Simulation summary

pristine TiN(100), reaction [C2H3O2]* + Zr(NMe2)4 → NMe2* + [C2H3O2]Zr(NMe2)3* (Zr(NMe2)4 = tetrakis(dimethylamido)zirconium) at a full inhibitor layer of acetic acid (bound by AcOH → C2H3O2* + ½ H2; 5.6 per nm²), less one molecule per cell,, 1.78 nm² supercell, gas pressure 10 Pa
functional: transition-state theory on r2SCAN+rVV10
remark: not checked against measurements; from a constrained structure, not a true saddle; the top may be a constrained point on the way into the layer; with estimated vibrations
log10(k_rev/s⁻¹) at 250 °C: 12.4

bare Ru(0001), reaction C6H15O3Si* + H2 → Si(nPr)(OMe)3 + H* at a full inhibitor layer of trimethoxy(propyl)silane (bound by Si(nPr)(OMe)3 → SiC6H15O3* + ½ H2; 1.9 per nm²), 1.57 nm² cell, gas at 10 Pa
functional: transition-state theory on rev-vdW-DF2//r2SCAN+rVV10
remark: r2SCAN+rVV10 missed its lab check on layers' densities and losses; a barrierless path may exist; a higher saddle may lie on the way; the reference surface relaxed to a lower form
log10(k_rev/s⁻¹) at 250 °C: 9.6
base-10 logarithm of the reactive sticking coefficient, 250 °C: -0.4